DFT (PBEsol) predicts that TlSe-type TlInTe2 has a formation energy of -0.33 eV/atom.
DFT (PBE) predicts that LuCrGe2 (space group Cmcm) has a magnetic moment of 0.45 μB/atom.
SevenNet-0 (machine-learned potential) predicts that TlH2F (space group No. 123) has a formation energy of -0.22 eV/atom.
rev-vdW-DF2 gives Sn3Ge5Se7Te (space group No. 6) (under +1.8% shear between [100] and [010]) a hole mass (harmonic mean over directions) of 0.357 m_e, an energy relative to the unstrained cell of 0.994 meV/atom and a shear stress of 0.693 GPa.
DFT-LDA gives K2MnS2 (space group Ibam) (+1.6% uniaxial strain along [100]) a magnetic moment of 1.00 μB/atom.
DFT (PBE) predicts that Sn3SrTe4 (space group No. 221) (remark: doubtful: the gap is so narrow that the bands may be inverted) has an electron effective mass of 0.11 m_e.
RPBE gives Zn2ReLa (space group No. 123) (remark: doubtful) a density of states within about 0.2 eV of the Fermi level of 0.545 states/eV per atom.
DFT (PBE) gives In5AlN4P2 (space group Cm) a lowest optical phonon at the zone centre (negative if imaginary) of 50.92 cm⁻¹.
r2SCAN meta-GGA predicts that Cd2SeTe (space group No. 123) has a volume of 25.7 Å³/atom.
WC gives Ti4C3N (space group No. 221) ((001) in-plane biaxial strain of +1.6%) a density of states within about 0.2 eV of the Fermi level of 0.228 states/eV per atom.
DFT-LDA gives SnSiGe2 (space group No. 186) (+1.6% equibiaxial strain in (0001), other strain components zero) a theoretical band gap of 0.00 eV.
AM05 predicts that Y2MgSe4 (space group No. 227) has a volume of 27.7 Å³/atom.
HSE06@PBE predicts that KInP2S7 (space group C2) has a theoretical smallest direct gap of 3.123 eV.
PW91 predicts that Pb4S3Se (space group No. 166) has a theoretical band gap of 0.35 eV.
DFT (PBEsol) predicts that InAlN2 (space group No. 166) has a shear modulus (Hill average) of 134.8 GPa, a Young's modulus (Hill average) of 334.5 GPa, an elastic constant C11 of 410.9 GPa, an elastic constant C12 of 133.4 GPa and an elastic constant C13 of 93.67 GPa.
HSE06 hybrid DFT gives ScTaO4 (space group P-4m2) a theoretical band gap of 4.05 eV.